Computed values

Formula	Symmetry	Method	Remark	Energy of mixing from ScRh3B2 and ScNi3B2 in the P6/mmm structure [meV/atom]
ScNiRh2B2	Cccm	r2SCAN	doubtful: the cell and its end members may not have kept one structure	7.597